First-principles data

Formula & Space group & Theory & Remark & E$_{f}$ [eV/atom] \\
\hline
NbScPb$_{2}$O$_{6}$ & P4/mmm, tetragonal & HSE06 & doubtful: it includes the strain energy of another functional's geometry & -2.34 \\
RhV$_{5}$Si$_{2}$ & P-4m2, tetragonal & r2SCAN+SOC & - & -0.61 \\
V$_{2}$Nb$_{3}$Ge & Cmmm, orthorhombic & BLYP & doubtful: it includes the strain energy of another functional's geometry & -0.02 \\
Au$_{2}$MgSiSSe$_{3}$ & Cm, monoclinic & r2SCAN+D4 & doubtful: it includes the strain energy of another functional's geometry & -0.49 \\